Calculated properties

- freestanding HfO2 membrane with (011) faces and 4 cation layers, derived from the polar oIII polymorph (Pca2_1), polar c axis, 1×2 supercell, 1 O²⁻ added to the positive surface and as many removed from the negative surface per 74 Å² cell, surfaces labeled by the as-cut polarization: r²SCAN+rVV10 (remark: not checked against measurements; the film left that phase as it relaxed, and what it became depends on the search) excess stress per surface in the direction of the 5.22 Å cell edge (positive values tensile) -2.56 N/m, surface excess stress per side of the slab, at right angles to the 5.22 Å cell axis (negative if compressive) 3.39 N/m, magnitude of the excess shear force per unit length per face along the 5.22 Å cell edge 0.25 N/m